DFT results

The (20-23) surface of δ′-NbN [P6<sub>3</sub>/mmc] was studied in r2SCAN, where its electron work function equals 3.48 eV. Experiment gives NbN (phase not stated) a work function of 3.92 eV.